DFT results

PBEsol predicts that WZ aluminium arsenide has a longitudinal wave velocity of the polycrystalline aggregate of 5.770 km/s, a polycrystalline transverse sound velocity of 3.207 km/s and a θ$_D$ from elastic constants of 374.4 K. When AlAs (F-43m) is measured, the longitudinal speed of sound is 5.7 km/s (approximate, derived from GaAs/AlAs superlattice line frequencies with elastic model, along growth axis, Raman folded acoustic phonons). When AlAs (cubic, F-43m) is measured, the Debye temperature is 417 K (300 K). PBEsol predicts that Ga$_2$AlNP$_2$ [#44] has a longitudinal wave velocity of the polycrystalline aggregate of 6.807 km/s, a polycrystalline transverse sound velocity of 3.853 km/s and a θ$_D$ from elastic constants of 500.1 K.